Calculated properties

monoclinic Cu₂GeS₃ by derived from the RPA on formation and cohesion (on r2SCAN's orbitals) => formation energy per S atom by the RPA -0.83 eV